Calculated properties

ScWC2 in R-3m; DFT (r2SCAN); cell volume per atom: 11.1 A^3/atom